DFT results

r²SCAN run on Ir3NiLa4 in Pm, no. 6 finished: enthalpy of formation = -0.55 eV/atom
rSCAN run on Pd5Ru in P-62m, no. 189 (remark: doubtful: it includes the strain energy of another functional's geometry) finished: enthalpy of formation = 0.16 eV/atom
PBEsol run on Zr2GeN in P6_3/mmc, no. 194 finished: enthalpy of formation = -1.33 eV/atom
r2SCAN+rVV10 run on cubic TaBiBa2O6 in Fm-3m, no. 225 finished: enthalpy of formation = -2.82 eV/atom
optPBE-vdW run on NbLi2PO6 in R-3, no. 148 finished: enthalpy of formation = -2.43 eV/atom
HSE06 run on Sc3PtGa5 in P-62m finished: enthalpy of formation = -0.91 eV/atom
PET-OMat-S (machine-learned potential) run on CdPbSe2 in Pmc2_1, no. 26 finished: enthalpy of formation = -0.51 eV/atom
SG4 run on YKTe2 in P-3m1, no. 164 finished: enthalpy of formation = -1.32 eV/atom
PBEsol run on WSi5C6 in P3m1, no. 156 finished: enthalpy of formation = -0.07 eV/atom
HSE06 run on BiTeO in I4/mmm, no. 139 (remark: doubtful: it includes the strain energy of another functional's geometry) finished: enthalpy of formation = -0.63 eV/atom
PBEsol run on KGaO2 in I-42d finished: enthalpy of formation = -1.92 eV/atom
PET-OMat-S (machine-learned potential) run on CdScLaZn in F-43m, no. 216 finished: enthalpy of formation = -0.25 eV/atom
r2SCAN+rVV10 run on Ga2MgGeN4 in I-42m, no. 121 finished: enthalpy of formation = -0.73 eV/atom
MACE-MPA-0 (machine-learned potential) run on In2AlY3O9 in Cc, no. 9 finished: enthalpy of formation = -2.95 eV/atom
r²SCAN run on Zr2MgSi in P4/mmm, no. 123 finished: enthalpy of formation = -0.29 eV/atom
LDA run on VTi3C2N2 in R-3m, no. 166 (remark: doubtful: it includes the strain energy of another functional's geometry) finished: enthalpy of formation = -1.51 eV/atom